Calculated properties

P-4m2 InGaP2(100) [zincblende (110)] on Fm-3m PbS(100) by r2SCAN+rVV10 -> separation work 0.46 J m-2, shortest interfacial contact distance 2.74 Å, interfacial dipole shift 0.93 eV